Crystal  Space group  System  Theory  Remark  Result
Na2Li2OTe  R-3m  -  revPBE+D3(BJ)  -  calculated min. direct gap 0.727 eV
WHfO4  Pmn21  on the lattice of WTiO4  HSE03  doubtful: the step to a band edge, which was taken from another method's bands, may not hold here  calculated band gap 0.00 eV